ZrHfY2Sb2 [Immm] by r2SCAN+rVV10 -> density of states within about 0.4 eV of the Fermi level 0.891 states/eV per atom, energy of mixing from YZrSb and YHfSb in the I4/mmm structure 0.290 meV/atom
Nb2HfN [P4/nmm], biaxially strained by +2% in the (001) plane by DFT-PBEsol -> volume 15.1 Å³ per atom
Zn2CdS3 [Imm2] by DFT-PBEsol -> lowest optical phonon at the zone centre (negative if imaginary) 62.69 cm⁻¹, mean lattice thermal conductivity at 300 K 14.04 W/(m K), mean lattice thermal conductivity at 300 K with a single isotope of each element 14.87 W/(m K)
K2NiF4-type SnBa2O4, -0.5% [001] uniaxial strain by mBEEF -> calculated band gap 3.38 eV
NiPdP [P-62m] by DFT-HSE06 -> volume 12.2 Å³ per atom
1T-TaTe2 [P-3m1] by DFT (LDA) -> density of states within about 0.4 eV of the Fermi level 0.564 states/eV per atom
Hg4Te3S [P-43m] by DFT-PBEsol -> bulk modulus 45 GPa
Pb5Se4Te [R-3m], at a pressure of 2 GPa by DFT-r2SCAN -> calculated band gap 0.64 eV
Pb4GeSn3 [P-43m] by DFT-r2SCAN (remark: without LO-TO splitting) -> highest zone-center phonon 170 cm⁻¹
Mo2SiGe [Pmmm] by BEEF-vdW -> volume 15.2 Å³ per atom
LiAu5 [P4/mmm] by DFT-PBEsol (remark: doubtful) -> density of states within about 0.2 eV of the Fermi level 0.243 states/eV per atom
MoWTaTi [Cmm2] by DFT-r2SCAN -> electron-phonon coupling constant λ 0.728, electrons' mean free path at 300 K 4.086 nm